HgUO4 [R-3m], temperature: 600, doping: 20 by r²SCAN => ratio of best-axis to polycrystalline power factor (p-type) 1.21
Ba3Mn2Cd4Sb6 [P-3m1] by r2SCAN+rVV10 => ρ_calc 6.00 g cm⁻³, energy relative to competing phases 27 meV/atom, cohesive energy per atom 3.06 eV atom⁻¹